Calculated properties

Crystal  Case  Functional  Remark  Result
amorphous In-Ga oxide (In:Ga = 2:1)  Ga atom (bonded to 4 O; to 5 O without the defect; 2.59 Å from the defect) at an O vacancy (charge +2; the missing O was bonded to 1 In and 2 Ga; nearest metals Ga at 2.6 Å, In at 2.7 Å, In at 2.9 Å, Ga at 2.9 Å and Ga at 3.5 Å)  LAK on r2SCAN geometries  such values missed their lab check; a learned potential made the glass; includes a lasting rearrangement of the glass  nuclear quadrupole coupling constant C_Q of ⁷¹Ga 14.9 MHz
amorphous Ga-Zn oxide (Ga:Zn = 5:1)  Ga atom (bonded to 4 O at 1.78 to 1.89 Å), defect-free, quenched sample 5  LAK on r2SCAN geometries  such values missed their lab check; a learned potential made the glass  nuclear quadrupole coupling constant C_Q of ⁷¹Ga -22.4 MHz
amorphous In-Ga oxide (In:Ga = 1:2)  Ga atom (bonded to 4 O; 2.56 Å from the defect) at an O vacancy holding one H (charge +1; as H on metal; the missing O was bonded to 1 In and 2 Ga; nearest metals Ga at 1.7 Å, In at 2.0 Å, Ga at 2.6 Å, Ga at 3.3 Å and In at 3.4 Å)  HSE06 on r2SCAN geometries  such values missed their lab check; a learned potential made the glass  nuclear quadrupole coupling constant C_Q of ⁷¹Ga 34.0 MHz
amorphous Ga-Zn-O with Ga:Zn = 1:1  Ga atom (neighbours O at 1.83, 1.89 and 1.90 Å; H at 1.62 Å; nearest metal Zn at 2.85 Å; 1.62 Å from the defect) at an O vacancy holding one H (charge +1; as H on metal; the missing O was bonded to 2 Ga and 2 Zn; nearest metals Ga at 1.8 Å, Ga at 2.1 Å, Zn at 2.4 Å, Zn at 2.4 Å and Zn at 3.5 Å)  DFT (r2SCAN)  such values missed their lab check; a learned potential made the glass  nuclear quadrupole coupling constant C_Q of ⁷¹Ga 17.5 MHz; EFG asymmetry parameter η 0.67
amorphous oxide with a metal composition of In:Ga:Zn = 10:1:1  Ga atom (bonded to 4 O; 2.84 Å from the defect) at an O vacancy holding one H (charge +1; as H on metal; the missing O was bonded to 2 In and 1 Ga; nearest metals In at 1.8 Å, In at 2.2 Å, Ga at 2.8 Å, In at 3.2 Å and In at 3.6 Å)  DFT (r2SCAN)  such values missed their lab check; a learned potential made the glass  nuclear quadrupole coupling constant C_Q of ⁷¹Ga 19.2 MHz; EFG asymmetry parameter η 0.62
amorphous oxide with a metal composition of In:Ga:Zn = 2:3:1  Ga atom (bonded to 5 O; 3.95 Å from the defect) (the higher in coupling of 2 such) at an O vacancy holding one H (charge +1; as H on metal; the missing O was bonded to 1 In, 1 Ga and 1 Zn; nearest metals In at 1.7 Å, Zn at 2.1 Å, Ga at 2.4 Å, In at 3.2 Å and In at 3.4 Å)  HSE06 on r2SCAN geometries  such values missed their lab check; a learned potential made the glass; includes a lasting rearrangement of the glass  nuclear quadrupole coupling constant C_Q of ⁷¹Ga 17.5 MHz
amorphous Ga-Zn-O with Ga:Zn = 2:1  Ga atom (bonded to 4 O; 3.57 Å from the defect) at interstitial H (charge -1; as H on metal; nearest metals Ga at 1.6 Å, Ga at 2.5 Å, Ga at 2.9 Å, Ga at 3.0 Å and Ga at 3.2 Å)  HSE06 on r2SCAN geometries  such values missed their lab check; a learned potential made the glass; usually not the lowest form at this charge  nuclear quadrupole coupling constant C_Q of ⁷¹Ga -17.8 MHz
amorphous In-Ga-Zn oxide (In:Ga:Zn = 3:2:1)  Ga atom (bonded to 4 O; 2.92 Å from the defect) at interstitial H (charge -1; as H on metal; nearest metals Ga at 1.6 Å, Ga at 2.9 Å, In at 3.0 Å, Zn at 3.5 Å and Ga at 3.5 Å)  DFT (r2SCAN)  such values missed their lab check; a learned potential made the glass; usually not the lowest form at this charge; the sign means little, as η is near 1  nuclear quadrupole coupling constant C_Q of ⁷¹Ga 15.8 MHz; EFG asymmetry parameter η 0.93